At the HSE06 level, an interstitial carbon atom paired with aluminum at a substitutional site in Si (charge 0, spin 1/2, about C2v symmetry, nucleus: Si with 3 Si at 2.33 to 2.34 Å and 1 Al at 2.35 Å, 3.51 Å from the atom with the most spin, mean of 2 alike) (remark: the isotropic part lacks core polarization) shows a ²⁹Si principal hyperfine coupling constant (smallest in magnitude) of -32.2 MHz, a ²⁹Si principal hyperfine coupling constant (intermediate in magnitude) of -32.7 MHz and a ²⁹Si A-tensor eigenvalue of greatest magnitude of -47.6 MHz.